Simulation summary

With GAM, we obtain for Ti2Ag (space group I4/mmm) (+2% uniaxial strain along [100], other dimensions held) a density of states N(E) averaged over approximately EF ± 0.2 eV of 0.754 states/eV per atom, an average band velocity magnitude at EF of 3.026 10⁵ m/s, an energy relative to the unstrained structure of 2.320 meV per atom and a uniaxial tensile stress (negative in compression) of 3.700 GPa.

With PBEsol+DMFT, we obtain for Nb2Hf2CN (space group Cmmm, No. 65) (at the lattice parameters of Hf2Zr2CN) a theoretical band-gap energy of 0.0 eV.